Computed values

[r²SCAN] Cu4Sr2Zn5 in Fmmm: shear modulus G = 22.4 GPa, Young's modulus of elasticity = 59.8 GPa
[r²SCAN+rVV10] Ca3P4 in Fdd2: shear modulus G = 37 GPa, Young's modulus of elasticity = 90 GPa